Computed values

Calculations on zircon-type hafnium orthosilicate (uniaxial strain ∥ [001]: +1%, transverse dimensions constant) with DFT-r2SCAN yield an energy relative to the unstrained cell of 1.428 meV/atom and a uniaxial stress, positive in tension of 4.862 GPa.